Computed values

DFT-PBEsol run on CsKLi4LaAcAs4 [#8] finished: mean distance from K to its 12 nearest neighbours = 3.629 Å, mean distance from Cs to its 12 nearest neighbours = 3.643 Å